- Pt(001) on a rutile-type SnO<sub>2</sub>(100) substrate: r2SCAN+rVV10 (remark: this method failed a lab check: a work of adhesion's change between two substrates) W<sub>sep</sub> 1.46 J m⁻², interfacial work of adhesion (bounded above by 2γ of the metal) 1.46 J m⁻², equilibrium wetting angle θ<sub>eq</sub> 115 degrees